Simulation summary

According to TASK, a C vacancy near the SiO2 interface on both polar faces of 4H-SiC (model 3) (SiO2 on C-face 4H-SiC(000-1), interface 2, 3.2 Å deep in the 4H-SiC, site with 4 Si neighbours) (remark: one site in one model; a metastable level in HSE06; a nearby site is lower; a lower state of another sort isn't counted; includes a wider rearrangement of the stack; involves a charge that breaks a bond of the interface's own; the same calculation in HSE06 missed its lab check) has a position of the +1/0 charge transition level relative to the valence-band maximum of 4H-SiC of 0.75 eV.
At the TASK level, Si on C's site near the interface of Al2O3 on 4H-SiC(0001) (3.2 Å into the 4H-SiC from interface 2, the C face, (000-1), of 4H-SiC against Al2O3, at a site bonded to 4 Si) (remark: one site in one model; the same calculation in HSE06 missed its lab check) shows a position of the +1/0 charge transition level relative to the valence-band maximum of 4H-SiC of 0.11 eV and a position of the 0/-2 charge transition level relative to the valence-band maximum of 4H-SiC of 2.00 eV.